Ge2HfN4 in #11 was studied in DFT (PBEsol), where its average electron effective mass equals 0.39 m0.
Within DFT (PBEsol), thortveitite-type indium germanate is found to have an average electron effective mass of 0.23 m0.